DFT results

DFT-PBEsol run on 2H-silicon carbide, +1.5% equibiaxial strain in (0001), other strain components zero finished: lowest zone-center optical phonon frequency (negative if imaginary) = 253.0 1/cm
DFT-PBE run on Y2MnFeO6 (space group Fm-3m) finished: DOS within ~0.2 eV of EF = 0.266 states/eV per atom, spin polarization around the Fermi energy = -84.23 %, largest local spin magnetic moment μ_spin = 3.413 μB
HSE06@PBE run on Li8HfO6 (space group R-3) finished: calculated band gap = 7.36 eV
PBE+D3(BJ) run on In2SbBi (space group P4mm), (110) in-plane biaxial strain of -1.2% finished: lattice strain Δd/d0 of the (110) planes = 1.097 %
PET-MAD-S 1.6 (machine-learned potential) run on LiBeN (space group P21/c) finished: heat of formation = -1.02 eV atom⁻¹
DFT (r2SCAN) run on SrEu (space group Cmmm) finished: DOS within ~0.4 eV of EF = 1.478 states/eV per atom, largest local spin magnetic moment μ_spin = 7.296 μB
DFT-PBE run on RuPdNi2Ge4 (space group Pm), (001) in-plane biaxial strain of -0.75% finished: DOS within ~0.2 eV of EF = 0.333 states/eV per atom, strain energy Es = 1.029 meV atom⁻¹, average in-plane stress (σxx + σyy)/2 (tensile > 0) = -1.457 GPa
Stillinger-Weber (force field) run on Hg3ZnSe2TeS (space group Pm), +2% equibiaxial strain in (001), other strain components zero finished: strain energy Es = 8.580 meV atom⁻¹, average in-plane stress (σxx + σyy)/2 (tensile > 0) = 2.444 GPa
hybrid DFT (HSE06) run on TaNbSe5 (space group Pm) finished: calculated band gap = 0.00 eV
DFT-PBE run on BaSrHf2O6 (space group Pmm2) (remark: doubtful) finished: directional harmonic mean hole mass ⟨1/mh*⟩⁻¹ = 1.273 m_0
DFT-PBEsol run on WSeTe, sheet, +1.5% uniaxial strain along a shortest lattice vector finished: lowest zone-center optical phonon frequency (negative if imaginary) = 139.1 1/cm
DFT (r2SCAN) run on SnHfO2S (space group P4/mmm) finished: atomic volume = 17.1 Å^3/atom
DFT-PBEsol run on ZrSiC2 (space group P3m1) finished: atomic volume = 13.2 Å^3/atom
DFT-PBEsol run on cubic strontium zirconium oxide (space group Pm-3m) finished: calculated band gap = 3.28 eV
DFT-PBE run on PdAg4Cd2In (space group R-3m) finished: DOS within ~0.2 eV of EF = 0.293 states/eV per atom
PBE+D3(BJ) run on Ga4S3Te3 (space group C2/m), under an applied pressure of 3 GPa finished: calculated band gap = 0.00 eV